Formula	Space group	System	Theory	Result
Ti2V3N5	C2/m	(010) surface	r2SCAN	work function 3.10 eV
B1 Hf3 N5	Pnma	-	r2SCAN	density 9.99 g/cm³; energy above competing phases 46 meV/atom; cohesive energy 7.19 eV/atom